First-principles data

| crystal | space group | functional | effective mass of holes in the a–b plane [m0] | c-axis hole effective mass [m0] |
|---|---|---|---|---|
| RbIF₆ | R3̄, rhombohedral | r2SCAN meta-GGA | 16 | 7.3 |